[an independent-particle absorption spectrum (r2SCAN+U+rVV10)] LuCuO₃ [P1̄]: photovoltaic efficiency limit for an absorber thickness of 30 nm = 3.9 %